Simulation summary

We ran r²SCAN on the V-Ga-Al compound V4Ga5Al (space group P4/m, tetragonal) and found that its volume scaling exponent of the magnetic moment is 3.40 and its bulk modulus is 123 GPa.